Simulation summary

We ran HSE06 hybrid DFT on an added F atom (bonded to 2 Al at 1.89 to 1.90 Å and 1 In at 2.40 Å; 0.7 Å into the amorphous Al2O3 from the interface) at an O vacancy with added 2 F (charge 0; 0.5 Å into the amorphous Al2O3 from the interface) in a stack of amorphous Al2O3 on amorphous InGaZnO4 (remark: one small model of the interface; includes a wider rearrangement of the stack; atoms move off their sites) and found that its intrinsic-atomic-orbital (IAO) charge of F (ground state) is -0.48 e.
When an added F atom (bonded to 2 Al at 1.69 to 2.01 Å with an angle of 142°; 1.4 Å into the amorphous Al2O3 from the interface at the N face (000-1) of Al0.25Ga0.75N) at an O vacancy with added 2 F (charge 0; 1.2 Å into the amorphous Al2O3 from the interface at the N face (000-1) of Al0.25Ga0.75N) in a stack of Al2O3 on (0001) Al0.25Ga0.75N is calculated with HSE06 hybrid DFT (remark: one small model of the interface; the glass has partly ordered), the intrinsic-atomic-orbital (IAO) charge of F (ground state) is -0.50 e.
When an added F atom (bonded to 3 Ga at 1.95 to 2.19 Å; 1.1 Å into the β-Ga2O3 from the interface) at an O vacancy with added F (charge +1; 1.1 Å into the β-Ga2O3 from the interface) in a stack of β-Ga2O3(-201) capped with amorphous Al2O3 is calculated with HSE06 hybrid DFT (remark: one small model of the interface; the glass has partly ordered), the intrinsic-atomic-orbital (IAO) charge of F (ground state) is -0.42 e.
When an added F atom (bonded to 1 C at 1.43 Å; 0.7 Å into the amorphous SiO2 from the interface at the C face (000-1) of 4H-SiC) at a C dangling bond (backed by three Si) with added F (charge 0; at the interface at the C face (000-1) of 4H-SiC) in a stack of polar-face SiO2/4H-SiC interface model 3 is calculated with HSE06 hybrid DFT (remark: one small model of the interface), the intrinsic-atomic-orbital (IAO) charge of F (ground state) is -0.33 e.
When an added F atom (bonded to 1 Si at 1.61 Å; 0.7 Å into the amorphous SiO2 from the interface) at a Si dangling bond (backed by three Si) with added F (charge 0; 0.1 Å into the Si from the interface) in a stack of SiO2/Si(001) (model 3) is calculated with HSE06 hybrid DFT (remark: one small model of the interface), the intrinsic-atomic-orbital (IAO) charge of F (ground state) is -0.53 e.